Calculated properties

At the r²SCAN level, the (0001) surface of hexagonal YH3O3 (space group P63/m) (5.2 Å film) shows an electron affinity (EA) of 1.25 eV.
According to GGA-PBEsol, a (110)-oriented surface of MgSnN2 (space group I-42d) (5.1 Å thick) has an electron affinity (EA) of 4.41 eV.
According to HSEsol, a 2D sheet of HfPt4S2Se8 (space group Cm) (1L nanosheet) has an electron affinity (EA) of 4.45 eV.
According to GGA-PBEsol, a (100)-oriented surface of ordered Cs0.2Rb0.8I (space group Immm) (7.8 Å thick) has an electron affinity (EA) of 1.82 eV.